Computed values

Crystal	Space group	Theory	Remark	Energy of mixing from GaP and InP in the P63mc structure [meV/atom]
Ga$_{2}$InP$_{3}$	Cmc2$_{1}$	PBE+D3	doubtful: it includes the strain energy of another functional's geometry	6.327
GaIn$_{5}$P$_{6}$	P31m	PBE+D3	doubtful: it includes the strain energy of another functional's geometry	6.500